First-principles data

1. hexagonal Na₂Nb₃B₁₄ (P6/mmm): GGA-PBE ρ 4.53 g/cm³, decomposition energy ΔE_d (compound minus competing phases) 143 meV/atom, cohesive energy 6.05 eV atom⁻¹, total density of states (TDOS) at E_F 0.20 per eV per atom
2. LaCo2Si3 (Cmcm): r²SCAN ρ 6.37 g/cm³, cohesive energy 5.16 eV atom⁻¹, total density of states (TDOS) at E_F 0.44 per eV per atom
3. Ba3O(CO4) (C2/c): r²SCAN ρ 5.94 g/cm³, decomposition energy ΔE_d (compound minus competing phases) 48 meV/atom, cohesive energy 5.64 eV atom⁻¹
4. Mn2FeSb2 (P3m1): r²SCAN ρ 7.38 g/cm³, cohesive energy 3.28 eV atom⁻¹, total density of states (TDOS) at E_F 0.535 per eV per atom
5. tetragonal CeRhAl₄Si₂ (P4/mmm): GGA-PBE ρ 4.73 g/cm³, decomposition energy ΔE_d (compound minus competing phases) -32 meV/atom, cohesive energy 4.73 eV atom⁻¹, total density of states (TDOS) at E_F 0.73 per eV per atom
6. orthorhombic NaRh₂B₂ (Fddd): r²SCAN ρ 5.95 g/cm³, decomposition energy ΔE_d (compound minus competing phases) 6 meV/atom, cohesive energy 5.21 eV atom⁻¹, total density of states (TDOS) at E_F 0.21 per eV per atom
7. cubic ZrFeNi₄ (F-43m): r²SCAN ρ 8.44 g/cm³, cohesive energy 5.08 eV atom⁻¹, total density of states (TDOS) at E_F 0.458 per eV per atom
8. monoclinic Li₃FeF₆ (C2): r2SCAN+U ρ 2.98 g/cm³
9. Na3BiO4 (C2/m): r²SCAN ρ 5.57 g/cm³, cohesive energy 3.62 eV atom⁻¹
10. rhombohedral LiLuTi₂O₆ (R3): r²SCAN ρ 5.75 g/cm³, cohesive energy 6.53 eV atom⁻¹
11. orthorhombic FeBe₃ (Pmmn): r²SCAN ρ 4.16 g/cm³, decomposition energy ΔE_d (compound minus competing phases) 91 meV/atom, cohesive energy 4.10 eV atom⁻¹, total density of states (TDOS) at E_F 0.17 per eV per atom
12. monoclinic Si₂O₃(OH)₂·2H₂O (Cc): r2SCAN+rVV10 ρ 1.65 g/cm³, decomposition energy ΔE_d (compound minus competing phases) 29 meV/atom, cohesive energy 4.74 eV atom⁻¹
13. hexagonal VMnB₄ (P6/mmm): r²SCAN ρ 5.20 g/cm³, decomposition energy ΔE_d (compound minus competing phases) 57 meV/atom, cohesive energy 5.96 eV atom⁻¹, total density of states (TDOS) at E_F 0.35 per eV per atom
14. Ruddlesden-Popper Sr₂ZrO₄: GGA-PBE ρ 4.98 g/cm³, decomposition energy ΔE_d (compound minus competing phases) 30 meV/atom, cohesive energy 6.23 eV atom⁻¹
15. rhombohedral TlSrF₃ (R-3m): r²SCAN ρ 5.87 g/cm³, cohesive energy 4.58 eV atom⁻¹
16. tetragonal TiOsP (P4/nmm): r2SCAN+rVV10 ρ 10.28 g/cm³, decomposition energy ΔE_d (compound minus competing phases) 234 meV/atom, cohesive energy 6.39 eV atom⁻¹, total density of states (TDOS) at E_F 0.63 per eV per atom
17. trigonal YAgTe₂ (P-3m1): r2SCAN+rVV10 ρ 6.62 g/cm³, decomposition energy ΔE_d (compound minus competing phases) 6 meV/atom, cohesive energy 4.21 eV atom⁻¹ [experiment: YAgTe2 (trigonal, CuScS2 type, P3m1): density = 6.6 g/cm³ (X-ray)]
18. KAgBeF5 (C2/c): r²SCAN ρ 3.64 g/cm³, decomposition energy ΔE_d (compound minus competing phases) 27 meV/atom, cohesive energy 4.07 eV atom⁻¹
19. orthorhombic BaMg₂Te₃ (Cmcm): r2SCAN+rVV10 ρ 4.97 g/cm³, decomposition energy ΔE_d (compound minus competing phases) 40 meV/atom, cohesive energy 3.58 eV atom⁻¹
20. orthorhombic Sr₃Rh₇Cu₈ (Cmmm): r²SCAN ρ 8.43 g/cm³, decomposition energy ΔE_d (compound minus competing phases) 16 meV/atom, cohesive energy 4.28 eV atom⁻¹, total density of states (TDOS) at E_F 0.80 per eV per atom
21. orthorhombic SiP₂ (Pbam): r2SCAN+rVV10 ρ 2.41 g/cm³, decomposition energy ΔE_d (compound minus competing phases) 24 meV/atom, cohesive energy 4.12 eV atom⁻¹
22. monoclinic Pd₇Se₂ (P2₁/c): r²SCAN ρ 10.54 g/cm³, decomposition energy ΔE_d (compound minus competing phases) 17 meV/atom, cohesive energy 3.92 eV atom⁻¹, total density of states (TDOS) at E_F 0.48 per eV per atom
23. tetragonal Li₂ScGaO₄ (I-4m2): r²SCAN ρ 4.27 g/cm³, decomposition energy ΔE_d (compound minus competing phases) 60 meV/atom, cohesive energy 5.34 eV atom⁻¹
24. rhombohedral MgZnTeSe (R3m): r2SCAN+rVV10 ρ 4.51 g/cm³, decomposition energy ΔE_d (compound minus competing phases) 38 meV/atom, cohesive energy 3.14 eV atom⁻¹
25. tetragonal HgSnTeO₆ (P4₂nm): r2SCAN+rVV10 ρ 7.93 g/cm³, cohesive energy 3.82 eV atom⁻¹, total density of states (TDOS) at E_F 0.03 per eV per atom
26. Mg4Rh7P6 (Im-3m): GGA-PBE ρ 6.76 g/cm³, decomposition energy ΔE_d (compound minus competing phases) -46 meV/atom, cohesive energy 4.72 eV atom⁻¹, total density of states (TDOS) at E_F 0.31 per eV per atom
27. monoclinic Ca₂CrNbO₆ (P2₁/c): r²SCAN ρ 4.66 g/cm³, decomposition energy ΔE_d (compound minus competing phases) -36 meV/atom, cohesive energy 6.19 eV atom⁻¹
28. hexagonal YCuSn (P6₃/mmc): r²SCAN ρ 6.87 g/cm³, cohesive energy 4.39 eV atom⁻¹, total density of states (TDOS) at E_F 0.28 per eV per atom
29. tetragonal Cu₂TaS₄ (I-42m): r2SCAN+rVV10 ρ 4.85 g/cm³, decomposition energy ΔE_d (compound minus competing phases) 106 meV/atom, cohesive energy 4.76 eV atom⁻¹, total density of states (TDOS) at E_F 0.49 per eV per atom
30. Lu2CdTiO6 (R3): r²SCAN ρ 8.02 g/cm³, cohesive energy 6.26 eV atom⁻¹
31. rhombohedral NaNiAsO₄ (R-3): r2SCAN+U ρ 3.91 g/cm³, decomposition energy ΔE_d (compound minus competing phases) -9 meV/atom
32. Ba2Mn4GeP3 (P4mm): r²SCAN ρ 5.07 g/cm³, decomposition energy ΔE_d (compound minus competing phases) 37 meV/atom, cohesive energy 3.98 eV atom⁻¹, total density of states (TDOS) at E_F 0.25 per eV per atom